Simulation summary

monoclinic Zr$_2$BeP in P2$_1$/m, No. 11 / r2SCAN / absorption of a small sphere in water (400 to 700 nm) 14 μm²/μm³ / absorption of a small sphere in water (700 to 1350 nm) 5.8 μm²/μm³
Ag2Pt(NH3)4(C2O4)2 in P21/c / r2SCAN+rVV10 / nearest neighbours (N–H) 1.01 Å / nearest neighbours (C–O) 1.23 Å / nearest neighbours (Pt–O) 2.01 Å / nearest neighbours (Ag–N) 2.12 Å